## Bi5InCd2 in Cm, (20-1) slab
RPBE results
remark: perhaps lowered by a distortion
E_surf: 0.10 J/m²